DFT results

We ran HSE06 with spin-orbit coupling on InSbSn2 (space group No. 59) and found that its signed inversion gap at the HSE06 level (positive if normal, negative if inverted) is -0.38 eV.
We ran HSE06 with spin-orbit coupling on InSb (space group Pnnm) and found that its signed inversion gap at the HSE06 level (positive if normal, negative if inverted) is -0.18 eV.
When As2BaGe2In2 (space group No. 164) is calculated with HSE06 with spin-orbit coupling, the signed inversion gap at the HSE06 level (positive if normal, negative if inverted) is -0.26 eV.